DFT results

intermetallic Mg$_{6}$InAl (P4/mmm, no. 123) / PET-MAD-S 1.6 (machine-learned potential) / shear modulus (Hill average) 25.31 GPa / Young's modulus (Hill average) 63.72 GPa / elastic constant C11 70.74 GPa / elastic constant C12 30.38 GPa / elastic constant C13 30.10 GPa / elastic constant C33 73.24 GPa
lithium scandium tin oxide LiScSn$_{2}$O$_{6}$ (R3, no. 146) / DFT (PBEsol) / volume 11.5 Å³/atom
Al$_{3}$B$_{3}$As$_{4}$Sb$_{2}$ (P3m1, no. 156), +0.75% biaxial strain in the (0001) plane / DFT (PBEsol) (remark: doubtful: the k-mesh, or the interpolation on it, may be too coarse) / energy relative to the unstrained cell 0.571 meV/atom / mean in-plane stress, positive in tension 0.575 GPa
lanthanum platinum palladium phosphide La$_{2}$PtPdP$_{2}$ (P$\bar{6}$m2, no. 187) / DFT (PBEsol) / formation energy -1.38 eV/atom
intermetallic NbRhCu$_{4}$ (F$\bar{4}$3m, no. 216) / DFT-LDA / density of states within about 0.2 eV of the Fermi level 0.311 states/eV per atom
gallium aluminum antimonide Ga$_{6}$AlSb$_{7}$ (I$\bar{4}$m2, no. 119) / r2SCAN meta-GGA / volume 28.9 Å³/atom
intermetallic Ni$_{3}$Sn (P6$_{3}$/mmc, no. 194), +1.6% biaxial strain in the (10-10) plane / r2SCAN meta-GGA / density of states within about 0.2 eV of the Fermi level 0.609 states/eV per atom / energy relative to the unstrained cell 6.408 meV/atom / mean in-plane stress, positive in tension 4.916 GPa
intermetallic Ti$_{2}$Tl (I4/mmm, no. 139) / optB88-vdW / volume 18.8 Å³/atom
Sr$_{2}$N$_{2}$Cl (C2/c, no. 15), on the lattice of Ba2N2Cl / HSE06 hybrid DFT (remark: doubtful: a missing or small moment may come from starting with too little spin, or none) / calculated band gap 0.00 eV
yttrium molybdenum germanide YMoGe (P4/nmm, no. 129), on the lattice of YTaGe / PET-OMat-S (machine-learned potential) (remark: without LO-TO splitting) / highest zone-center phonon frequency 222 cm-1
TiV2Ga3 (Cmmm), -2.4% uniaxial strain along [010] / r2SCAN meta-GGA / lowest optical phonon at the zone centre (negative if imaginary) 171.1 cm⁻¹
Ca2AuBi (Fm-3m), -2.25% biaxial strain in the (001) plane / DFT (PBEsol) / energy relative to the unstrained cell 9.188 meV/atom / mean in-plane stress, positive in tension -2.466 GPa
4H(a)-tantalum diselenide, -2% biaxial strain in the (0001) plane / r2SCAN+D3(BJ) (remark: without LO-TO splitting) / highest zone-center phonon frequency 280 cm-1
cadmium mercury telluride CdHg$_{3}$Te$_{4}$ (I$\bar{4}$2m, no. 121) / HISS / volume 34.6 Å³/atom
Ag$_{2}$CdPbS$_{2}$Se$_{2}$ (Fmm2, no. 42) / optB88-vdW / formation energy -0.27 eV/atom
manganese iron nickel germanide MnFe$_{3}$Ni$_{2}$Ge$_{2}$ (Fmmm, no. 69) / DFT (PBEsol) / net magnetic moment 1.14 μB/atom
intermetallic CuAl$_{3}$ (P2/c, no. 13) / HISS (remark: doubtful: the k-mesh, or the interpolation on it, may be too coarse) / density of states within about 0.2 eV of the Fermi level 0.335 states/eV per atom
Sc$_{3}$AsS$_{2}$Se$_{4}$ (Cm, no. 8), +2.25% uniaxial strain along [010], other dimensions held / MACE-MPA-0+D3(BJ) (machine-learned potential) / lowest optical phonon at the zone centre (negative if imaginary) 63.99 cm⁻¹
Ca4N2HCl (R-3m) / HSE06 hybrid DFT / calculated band gap 3.23 eV
ScGaIn2S6 (Pm) / HSE06 hybrid DFT / calculated band gap 2.39 eV
CaPt2Ge2 (I4/mmm) / MACE-MPA-0 (machine-learned potential) / lowest optical phonon at the zone centre (negative if imaginary) -37.83 cm⁻¹
Li$_{2}$PdF$_{3}$Br (Amm2, no. 38) / DFT (PBEsol) / volume 14.0 Å³/atom
stibnite Sb2S3 (Pnma), +3% biaxial strain in the (001) plane / r2SCAN+D4 / energy relative to the unstrained cell 8.222 meV/atom / mean in-plane stress, positive in tension 1.699 GPa
AgCuGa2 (I-4m2) / r2SCAN meta-GGA / density of states within about 0.2 eV of the Fermi level 0.330 states/eV per atom / mean Fermi velocity 10.69 10⁵ m/s / Drude plasma energy (mean over directions) 8.831 eV / Drude plasma energy (in the basal plane) 8.972 eV / Drude plasma energy (along c) 8.543 eV / resistivity times mean free path, ρλ (mean over directions) 7.481 10⁻¹⁶ Ω m²
Cr$_{2}$CP$_{2}$ (C2/m, no. 12), on the lattice of V2CP2 / HSE06+D3(BJ) / density of states within about 0.2 eV of the Fermi level 0.549 states/eV per atom
Al$_{5}$B$_{2}$P$_{2}$As$_{5}$ (R3m, no. 160) / PET-MAD-S 1.6 (machine-learned potential) / formation energy -0.32 eV/atom
Ga$_{4}$NP$_{2}$As (Cm, no. 8), +2.4% biaxial strain in the (001) plane, other dimensions held / SevenNet-0 (machine-learned potential) / lowest optical phonon at the zone centre (negative if imaginary) 56.92 cm⁻¹
titanium monosilicide (TiSi) (Cmcm, no. 63) / DFT (PBEsol) (remark: doubtful: it relaxed to a cell whose proportions differ from the given one's by over 8%) / density of states within about 0.4 eV of the Fermi level 0.459 states/eV per atom / highest zone-centre vibration of the computed cell 464.8 cm⁻¹
CaAg$_{2}$SiS$_{4}$ (I$\bar{4}$2m, no. 121) / DFT (PBEsol) / hole mass (harmonic mean over directions) 0.613 m_e / shear modulus (Hill average) 10.34 GPa / Young's modulus (Hill average) 29.26 GPa / elastic constant C11 85.04 GPa / elastic constant C12 71.65 GPa
tetragonal germanium dioxide, -0.8% uniaxial strain along [001] / evGW@r2SCAN / calculated smallest direct gap 4.962 eV; vs expt.: unstrained GeO2 (rutile, P42/mnm): band gap = 4.68 eV
strontium magnesium rhodium nitride SrMgRh$_{2}$N$_{2}$ (P4/mmm, no. 123) / HSE06 hybrid DFT / bulk modulus 109 GPa
NaLiSrBr4 (Cm) / optB88-vdW / volume 31.0 Å³/atom